Simulation summary

* RePt3 [R-3m]: r2SCAN crystal density 21.26 g/cm3, cohesive energy (E$_{coh}$) 6.23 eV per atom, electronic density of states at the Fermi level N(E$_F$) 1.041 per eV per atom
* Mn$_6$Pt$_9$Ga$_4$ [No. 12]: r2SCAN E$_{form}$ -0.69 eV per atom
* CsBi$_2$BS$_5$ [No. 11]: r2SCAN+rVV10 volume per atom 26.0 A^3/atom
* BiAl₂AsO₆ [R3, no. 146]: r2SCAN+rVV10 compression modulus 59 GPa
* cubic potassium hexachlororhenate: r2SCAN+rVV10 net spin moment 0.00 Bohr magnetons per atom
* Ca$_2$ZnMn$_3$N$_4$ [No. 156]: r2SCAN+rVV10 computed electronic band gap 0.00 eV
* Cs$_2$Au$_4$Be [No. 216]: r2SCAN crystal density 8.96 g/cm3, formation energy ΔE$_{cp}$ relative to the most competing phases -7 meV/atom, cohesive energy (E$_{coh}$) 2.99 eV per atom, electronic density of states at the Fermi level N(E$_F$) 0.01 per eV per atom
* Rb$_3$NiO$_2$ [No. 136]: r2SCAN+rVV10 (remark: the magnetic order is undecided) net spin moment 0.17 Bohr magnetons per atom
* Sn2ClF7 [P4mm]: r2SCAN+rVV10 shear modulus G 28 GPa, Young's modulus E 67 GPa
* GdNbO4 [C2/c]: PBEsol high-frequency dielectric constant 5.15, lowest optical phonon frequency ω$_{opt}$(Γ) 113 cm-1, maximum phonon frequency ω$_{max}$ at Γ (with NAC) 818 cm-1
* BaCl$_2$F$_8$ [No. 97]: r2SCAN crystal density 3.04 g/cm3, formation energy ΔE$_{cp}$ relative to the most competing phases 35 meV/atom, cohesive energy (E$_{coh}$) 2.68 eV per atom
* Rb$_2$BiInF$_6$ [No. 12]: r2SCAN E$_{form}$ -2.63 eV per atom
* RbPaN$_2$ [No. 74], non-spin-polarized: r2SCAN E$_{form}$ -1.18 eV per atom
* Sm$_3$BiN [No. 221]: PBEsol volume per atom 23.4 A^3/atom
* TlLu(CO$_3$)$_2$ [No. 150]: PBE0 net spin moment 0.00 Bohr magnetons per atom
* Mn$_2$Fe$_8$Co$_7$B$_2$ [No. 65]: PBE E$_{form}$ -0.13 eV per atom